At the r²SCAN+rVV10 level, AsSe2 (space group C2) shows an E$_{f}$ of -0.1 eV atom⁻¹.

According to r²SCAN+U+rVV10, SnVF$_{4}$ (tin vanadium fluoride) (space group #194) has an E$_{f}$ of -2.5 eV atom⁻¹.

According to r²SCAN+rVV10, ZrSi$_{2}$S$_{6}$ (space group #164) has an atomic volume of 21 Å³/atom.

At the r²SCAN+rVV10 level, SrSbAs$_{2}$ (space group #12) shows an E$_{f}$ of -0.7 eV atom⁻¹.

At the r²SCAN+rVV10 level, the (110) surface of Ba2Bi (space group I4/mmm) (remark: perhaps lowered by a distortion) shows a specific surface energy of 0.5 J m⁻².

At the DFT (PBEsol) level, NbFeSi (niobium iron silicide) (space group #62) shows a G-modulus of 119 GPa and an elastic modulus of 305 GPa.

According to r²SCAN+rVV10, GaMoTe$_{2}$ (gallium molybdenum telluride) (space group #216) has a crystallographic density D$_{x}$ of 5.01 g cm⁻³, an energy above the convex hull of competing phases of 258 meV per atom, a cohesive energy E$_{c}$ of 3.60 eV atom⁻¹ and a total density of states (TDOS) at E$_{F}$ of 0.80 per eV per atom.

At the r²SCAN+U level, MgCrF$_{6}$ (magnesium chromium fluoride) (space group #148) shows a crystallographic density D$_{x}$ of 3.29 g cm⁻³ and an energy above the convex hull of competing phases of -41 meV per atom.

According to PBEsol+DMFT at 600 K with a fixed double counting, ScFe intermetallic (space group #140) (double counting: fixed, bands: pbesol, kelvin: 600) has a magnetic-ion contribution to the states at the poorer edge of the DMFT gap (0 if there is no gap or a wide band sets it) of 0.00 %.

At the r2SCAN meta-GGA level, BaLa2SnTe2 (space group Pmmn) shows an atomic volume of 38 Å³/atom.

At the r2SCAN meta-GGA level, CoGaGe2 (space group P4/nmm) shows a crystallographic density D$_{x}$ of 7.22 g cm⁻³, an energy above the convex hull of competing phases of 105 meV per atom, a cohesive energy E$_{c}$ of 3.83 eV atom⁻¹ and a total density of states (TDOS) at E$_{F}$ of 0.49 per eV per atom.

According to r2SCAN meta-GGA, CaMnFeHfO$_{6}$ (space group #4) has an atomic volume of 11 Å³/atom.

At the r²SCAN+rVV10 level, Bi$_{2}$IrVTe$_{6}$ (bismuth iridium vanadium telluride) (space group #2) shows a crystallographic density D$_{x}$ of 7.80 g cm⁻³, an energy above the convex hull of competing phases of 75 meV per atom, a cohesive energy E$_{c}$ of 3.56 eV atom⁻¹ and a total density of states (TDOS) at E$_{F}$ of 0.26 per eV per atom.

At the r2SCAN meta-GGA level, Ti5Cu8Zn3 (space group Pm-3m) shows an atomic volume of 13 Å³/atom.

According to r2SCAN meta-GGA, ErMn3B2 (space group P6/mmm) (remark: 4f moments left out) has a total magnetic moment per atom of 1.1 μ_B/atom.

According to r2SCAN meta-GGA, Sc2CrMoN5 (space group P21/m) has a total magnetic moment per atom of 0.0 μ_B/atom.

According to r2SCAN meta-GGA, FePd$_{2}$Au intermetallic (space group #123) has a calculated electronic band gap of 0.0 eV.

According to HSE06 hybrid DFT, Sr$_{5}$MnO$_{6}$ (strontium manganese oxide) (space group #29) has a calculated E$_{g}$ (direct) of 3.23 eV.

At the r2SCAN meta-GGA level, Al3NbO6 (space group Cmcm) shows an E$_{f}$ of -3.1 eV atom⁻¹.

According to r2SCAN meta-GGA, MnOs intermetallic (space group #221) has a crystallographic density D$_{x}$ of 15.13 g cm⁻³, an energy above the convex hull of competing phases of 55 meV per atom, a cohesive energy E$_{c}$ of 5.73 eV atom⁻¹ and a total density of states (TDOS) at E$_{F}$ of 0.44 per eV per atom.

According to r2SCAN meta-GGA, Nb$_{2}$N$_{3}$ (niobium nitride) (space group #115) has a total magnetic moment per atom of 0.0 μ_B/atom.

According to r2SCAN meta-GGA, LuSbO$_{4}$ (space group #13) has a compression modulus of 137 GPa.

According to r²SCAN+U, ScRhTiO$_{6}$ (scandium rhodium titanium oxide) (space group #149) has a compression modulus of 183 GPa.

At the r2SCAN meta-GGA level, MoCoPt$_{2}$ intermetallic (space group #139) shows a largest local moment of 1.87 μ_B, a J$_{s}$ of 0.09 T, an abs((N_↑ − N_↓)/(N_↑ + N_↓)) at E$_{F}$ of 2 % and an E(lowest non-FM order) − E(FM) of -11 meV per magnetic atom.

At the r2SCAN meta-GGA level, Y$_{2}$ZnRuO$_{6}$ (yttrium zinc ruthenium oxide) (space group #11) (remark: the magnetic order is undecided) shows a total magnetic moment per atom of 0.2 μ_B/atom.

According to r²SCAN+rVV10, YRhSe$_{3}$ (yttrium rhodium selenide) (space group #2) (non-spin-polarized) has an E$_{f}$ of -1.3 eV atom⁻¹.

According to PBEsol+DMFT at 600 K, CdMn$_{3}$Ti$_{2}$O$_{8}$ (cadmium manganese titanium oxide) (space group #44) (double counting: following, kelvin: 600) has a magnetic-ion contribution to the states at the poorer edge of the DMFT gap (0 if there is no gap or a wide band sets it) of 1 %.

According to r²SCAN+rVV10, Bi$_{2}$CuInO$_{6}$ (bismuth copper indium oxide) (space group #2) has a calculated E$_{g}$ (direct) of 0.99 eV.

At the r2SCAN meta-GGA level, Mn$_{3}$Co$_{2}$Si (manganese cobalt silicide) (space group #227) shows a largest local moment of 3.59 μ_B, a J$_{s}$ of 0.06 T, an abs((N_↑ − N_↓)/(N_↑ + N_↓)) at E$_{F}$ of 6 % and an E(lowest non-FM order) − E(FM) of -91 meV per magnetic atom.

At the r2SCAN meta-GGA level, the (20-1) surface of Co3Se4 (space group C2/m) shows a vacuum work function of 5.2 eV.

At the r2SCAN meta-GGA level, Mo$_{2}$Re$_{2}$H$_{3}$ (molybdenum rhenium hydride) (space group #55) shows a G-modulus of 194 GPa and an elastic modulus of 484 GPa.

At the HSE06 hybrid DFT level, WMoO6 (space group I212121) shows an atomic volume of 17 Å³/atom.